one-shot HSE06 on r2SCAN+rVV10 orbitals and geometries run on freestanding (001)-oriented ZrO2 thin film 6 cation layers thick, cut from the ferroelectric orthorhombic Pca2_1 phase, polar axis [001], 1×2 slab with 2 OH⁻ added to the positively poled face and 2 H⁺ to the negatively poled face, 2 Zr replaced by Y and 1 O removed per 53 Å² cell, Y in the outermost cation layer of the positively poled face (remark: not checked against measurements; includes a lasting rearrangement of the host) finished: solution energy E_sol with respect to C-type Y2O3 and monoclinic ZrO2 = -0.231 eV per Y
RPBE on rescaled r2SCAN geometries run on Pt2Al3 (P-3m1), free-standing 3.11 nm thick (0001) film, 30 atomic layers, both faces Al-terminated and cut 0.97 Å above the next Pt layer, 300 K, current along [1-100] (remark: not checked against measurements) finished: width-normalized ballistic conductance at ΔEF = -0.2 eV = 20.2 G₀/nm, width-normalized ballistic conductance at ΔEF = -0.1 eV = 19.9 G₀/nm, width-normalized ballistic conductance at ΔEF = +0.1 eV = 17.3 G₀/nm, width-normalized ballistic conductance at ΔEF = +0.2 eV = 16.0 G₀/nm
PBEsol on HSE06 geometries run on 4H-SiC, Mo interstitial, 4H polytype, charge +1, spin 1/2, about C3v symmetry, nucleus: Si with 4 C at 1.83 to 1.88 Å, 3.99 Å from the atom with the most spin, mean of 3 alike finished: net spin within the atom's Voronoi cell = 0.007 electrons
HSE06 on r2SCAN geometries run on amorphous indium gallium oxide with an atomic In:Ga ratio of 2:1, O atom (bonded to 4 In; 3.77 Å from the defect) at an O vacancy (charge 0; the missing O was bonded to 3 In and 1 Ga; nearest metals In at 2.0 Å, In at 2.1 Å, In at 2.1 Å, Ga at 2.3 Å and Ga at 4.0 Å) (remark: such values missed their lab check; a learned potential made the glass; it may ionize in a larger cell) finished: oxygen-17 quadrupolar coupling C_Q = -2.10 MHz
HSE06 hybrid DFT run on molybdenite (MoS2) (P63/mmc), H interstitial neighboring Mo-site Ti, 2H polytype, at the measured lattice, charge -1, Cs symmetry, local vibrational mode: the 3rd highest of 3, a bend or wag of H across its bond to S (remark: the structure may be metastable in r2SCAN) finished: harmonic frequency ω = 566 1/cm
r2SCAN on HSE06 geometries run on HfSiO4 (I41/amd), Hf-site Mn, charge +2, spin 5/2, about Cs symmetry, nucleus: Mn with 6 O at 1.85 to 2.07 Å, part of the defect and with the most spin (remark: not checked against measurements) finished: ⁵⁵Mn quadrupole coupling constant CQ = 24.7 MHz
LAK on r2SCAN geometries run on non-crystalline In–Ga–Zn oxide with [In]:[Ga]:[Zn] = 1:1:2, O atom (bonded to 1 In, 1 Ga and 1 Zn; 2.82 Å from the defect) at an O vacancy (charge 0; the missing O was bonded to 2 Ga and 1 Zn; nearest metals Zn at 1.5 Å, Ga at 1.8 Å, Ga at 2.1 Å, Zn at 3.1 Å and Zn at 3.3 Å) (remark: such values missed their lab check; a learned potential made the glass; includes a lasting rearrangement of the glass) finished: oxygen-17 quadrupolar coupling C_Q = 5.26 MHz
r2SCAN meta-GGA run on cubic BN (F-43m) with a 1.56% O fraction on the N sublattice (1.3×10²¹ cm⁻³), periodic neutral impurities, r2SCAN lattice of the undoped host, spin-orbit coupling neglected (remark: not checked against measurements) finished: number of conduction electrons per impurity atom = 1
LAK on r2SCAN geometries run on heavily silicon-doped GaP (F-43m, 1.5×10²¹ dopant atoms/cm³ on 6.25% of the phosphorus sites), periodic neutral impurities, r2SCAN lattice of the undoped host, spin-orbit coupling neglected (remark: not checked against measurements) finished: energy of the L valley above the CBM (undoped) = 0.234 eV, change with doping in the height of the L valley above the conduction band edge = 0.014 eV, position of the Γ conduction-band minimum relative to Ec before doping = 0.657 eV, change in Γ-valley energy upon doping, measured from the conduction band edge = 0.100 eV
PBEsol ΔSCF on r2SCAN+rVV10 geometries run on clean Co(0001), Cl atom (in Cl3Ti; bonded to Ti, and to Co of the surface; one of 3 alike) of the adsorbed product of the step TiCl4 → TiCl3* + Cl*, adsorbate coverage of 1.19 per nm² (remark: not checked against measurements; the product may have lower forms) finished: Cl 2p3/2 BE shift (after adding the work function of the surface without adsorbates, reference: Cl attached to Ti in TiCl4 vapor) = -2.20 eV
ωB97M-V//r2SCAN+rVV10 run on CdF2 bulk (Fm-3m), etch reaction CdF2(s) + 2 HBr(g) → CdBr2(g) + 2 HF(g) (remark: only r2SCAN+rVV10 has a lab check's verdict) finished: overall energy of reaction per atom etched = 0.97 eV
LAK on r2SCAN geometries run on non-crystalline In–Ga–Zn oxide with [In]:[Ga]:[Zn] = 3:1:2, In atom (bonded to 5 O; 3.98 Å from the defect) at an O vacancy holding one H (charge -1; as H on metal; the missing O was bonded to 1 In and 3 Zn; nearest metals Zn at 1.7 Å, Zn at 1.9 Å, In at 2.0 Å, Zn at 2.1 Å and Zn at 3.3 Å) (remark: such values missed their lab check, which had only other elements; a learned potential made the glass; it may ionize in a larger cell; metals trap two of the electrons, and in HSE06 such forms are almost never as stable as charge +1) finished: QCC C_Q for In-115 = 251 MHz
DFT (PBEsol) run on diffusive transport of argon in the bulk of rhodium (remark: the same calculation in r2SCAN missed its lab check) finished: total activation energy for diffusion = 3.10 eV
HSE06-D3(BJ)//r2SCAN+rVV10 run on surface-fluorinated bixbyite In2O3(111) (F coverage: 3.4 atoms/nm²), ligand transfer F* + AlH(CH3)2 → H* + AlF(CH3)2, which hands H to a top In atom (originally bonded to 3 O and 3 F), periodic surface cell, 1.78 nm² in area (remark: r2SCAN+rVV10 missed its lab check on barriers; a higher saddle may lie on the way; a lower path may exist; the barrier may be largely the molecule's release from another site; the reagent may bind far more strongly at the surface's O) finished: intrinsic barrier from the adsorbed state = 1.20 eV, overall energy barrier, desorption included (largest energy rise from any state to any later state) = 2.18 eV
binary-encounter-Bethe (BEB) theory on Hartree-Fock orbitals with an ωB97M-V threshold run on gaseous Sb(NEtMe)2(OH), name: bis(ethylmethylamido)(hydroxo)antimony (remark: not checked against measurements) finished: total EI cross section (50 eV) = 24.2 Å², total EI cross section (70 eV) = 25.9 Å², total EI cross section (100 eV) = 25.4 Å², total EI cross section (200 eV) = 20.2 Å², total EI cross section (500 eV) = 11.9 Å², total EI cross section (1000 eV) = 7.22 Å²
r2SCAN meta-GGA run on non-crystalline In–Ga–Zn oxide with [In]:[Ga]:[Zn] = 1:4:1, Ga atom (bonded to 5 O; 2.87 Å from the defect) at interstitial H (charge -1; as H on metal; nearest metals Zn at 1.8 Å, In at 1.9 Å, Ga at 2.9 Å, Zn at 2.9 Å and In at 3.1 Å) (remark: such values missed their lab check; a learned potential made the glass; usually not the lowest form at this charge) finished: ⁷¹Ga NMR quadrupolar coupling parameter C_Q = 21.8 MHz, quadrupolar asymmetry parameter ηQ = 0.42